We ran r2SCAN+U+rVV10 on CeFe2Cl8 (C2/m) and found that its m*h,∥c is 5.5 m0 and its hole mass along the b-axis is 29 m0.